## ordered In$_{0.6}$Al$_{0.4}$P in C2/m
PBEsol results
Debye temperature Θ$_{D}$ from the average sound velocity: 347.5 K

## As2Se3 in C2/m
r²SCAN+rVV10 results
calculated largest energy gap near the Fermi level: 0.829 eV
calculated energy of the lowest unoccupied state relative to the highest occupied state: 0.829 eV
observed: As2Se3 (amorphous): optical gap 1.76 eV (300 K, liquid quenched)

## MgPb$_{3}$S$_{5}$Sn (11$\bar{2}$0) surface in R3m, thickness t = 8.1 Å
PBEsol results
remark: doubtful: the cells may differ in a second way, such as a distortion that only some of them made, so their differences needn't come from the stated change
calculated electronic band gap: 1.4 eV

## Rh2Co3 in R-3m, (10-11) surface, 6.7 Å film
PBEsol results
surface energy σ: 2.7 J/m2

## BaSi$_{2}$ in P6/mmm, neutral S$_{\mathrm{i}}$, Ba-rich case, periodic cell with 36 atoms
PET-OMat-S (machine-learned potential) results
formation energy: 0.9 eV

## KP$_{2}$Rh$_{2}$ (100) surface in I4/mmm, thickness t = 3.9 Å
r2SCAN results
workfunction: 4.3 eV

## Al$_{2}$BInP$_{4}$ in Pm, neutral In$_{\mathrm{B}}$, 32-atom simulation cell, with respect to the elemental phases
PBEsol results
formation energy: -1.4 eV

## Ge$_{2}$IrLaSi (100) surface in I4mm, thickness t = 6.6 Å
PBEsol results
surface energy σ: 1.2 J/m2

## AcNaTe$_{2}$ (11$\bar{2}$0) surface in R$\bar{3}$m, thickness t = 7.1 Å
N12-SX results
ionization potential: 4.3 eV

## Co$_{3}$Cu$_{3}$Ni in Fmm2
N12 results
magnetic moment: 0.7 μB/atom

## AgAlTe$_{2}$ (110) surface in Pmn2$_{1}$, thickness t = 7.9 Å
r2SCAN results
ionization potential: 5.8 eV

## CdHK$_{2}$Sb in P2$_{1}$/m
HSE06 results
mean atomic volume: 29 Å3/atom

## BaHgSnS4 in Ama2, Nb substituting for Sn, 1 in 4
WC results
remark: doubtful: the moment doesn't fit the electron count, so bands are partly filled on this k-mesh
net spin magnetic moment per cell: 0.656 Bohr magnetons
highest spin magnetic moment among all atomic sites: 0.285 Bohr magnetons

## Al$_{3}$CoNi$_{3}$Pt in P4mm
PET-OMat-S (machine-learned potential) results
lowest Γ-point phonon frequency excluding acoustic modes (imaginary reported as negative): 88.91 cm-1

## CGe$_{3}$Si$_{4}$ (11$\bar{2}$0) surface in P3m1, thickness t = 7.4 Å
HSE06 results
electron affinity: 4.2 eV

## Sr3OsO6 in P-1, neutral Sr vacancy (5-fold site), 30-atom cell, from the pure elements
MACE-MPA-0 (machine-learned potential) results
remark: doubtful: the cell, or its vacuum, may be too small for this result
formation energy: 4.2 eV

## Cu$_{2}$NiO$_{5}$Si in C2/m
r2SCAN results
unit-cell parameter a: 9.317 angstrom
b: 6.230 angstrom
c: 7.925 angstrom

## Al$_{2}$Se$_{4}$Te (101) surface in I4/m, thickness t = 9.7 Å
HSEsol results
remark: doubtful: it includes the strain energy of another functional's geometry
surface energy σ: 0.3 J/m2

## Co$_{3}$Ni$_{2}$Pt (11$\bar{2}$0) surface in P3m1, thickness t = 6.4 Å
HSE06 results
remark: doubtful: the run may have ended in a false, metastable or unconverged electronic or spin state
N(E) within ~0.2 eV of E$_{F}$: 0.177 states/eV per atom
near-E$_{F}$ spin polarization: 27.20 %

## PtPd3 in I4/mmm, (100) surface, 3.9 Å film
HSE06 results
workfunction: 5.1 eV

## NNp$_{2}$Sb in R$\bar{3}$m
PBEsol+SOC results
N(E) within ~0.4 eV of E$_{F}$: 2.149 states/eV per atom
highest spin magnetic moment among all atomic sites: 2.905 Bohr magnetons
maximum absolute local orbital moment: 2.444 Bohr magnetons

## Mn2Al3Si2 in Cm, (010) surface, 6.0 Å film
PBEsol+DMFT results
largest local d moment surviving at long times in the paramagnet: 2.424 Bohr magnetons
maximum equal-time d-shell moment: 2.876 Bohr magnetons

## Ta2Mo in I4/mmm, (110) surface, 4.5 Å film
r2SCAN results
remark: doubtful
N(E) within ~0.2 eV of E$_{F}$: 1.107 states/eV per atom

## MgSbZr in P4/nmm
r²SCAN+rVV10 results
mean atomic volume: 23 Å3/atom

## corundum-type In2O3 in R-3c, P substituting for O, 1 in 18
DD-r²SCANH results
calculated largest energy gap near the Fermi level: 1.530 eV
calculated energy of the lowest unoccupied state relative to the highest occupied state: 1.530 eV
net spin magnetic moment per cell: 1 Bohr magnetons
highest spin magnetic moment among all atomic sites: 0.550 Bohr magnetons
observed: undoped In2O3 (corundum type, R-3c): band gap 3.0 eV (approximate)

## beta-Cl$_{3}$Tc, two-dimensional (2D) nanosheet, 1-layer
HSE06+D3(BJ) results
remark: doubtful
calculated minimum direct band gap: 1.155 eV

## Al$_{2}$AuZr, slab model of the (001) surface, slab thickness of about 13 Å, indexed in the ordered cell, Al atoms nearest the surface replaced with Sn
HSE06 results
workfunction: 4.6 eV

## Pb2Cd6Se5Te3 in P1, neutral Se-on-Pb antisite (next to 4 Se and 1 Te), 32-atom cell, from the pure elements
LDA results
remark: doubtful: it includes the strain energy of another functional's geometry
formation energy: 1.5 eV

## Ta in Im$\bar{3}$m
PBEsol results
remark: doubtful: two programs disagree under PBEsol
589 nm refractive index: 2.006
optical extinction coefficient at a wavelength of 589 nm: 2.407
optical extinction coefficient at a wavelength of 193 nm: 3.259
observed: refractive index 2.1 (at 590 nm)

## Zr2Nb2C3 in R-3m, neutral Zr vacancy, 28-atom cell
r2SCAN results
N(E) within ~0.4 eV of E$_{F}$: 0.455 states/eV per atom

## AlCoRh$_{2}$ in P3m1
HSE06 results
remark: doubtful: it includes the strain energy of another functional's geometry
heat of formation: -0.3 eV/atom

## BaNiCu2 in R-3m, Pd substituting for Cu, 1 in 16
r²SCAN+rVV10 results
N(E) within ~0.4 eV of E$_{F}$: 0.591 states/eV per atom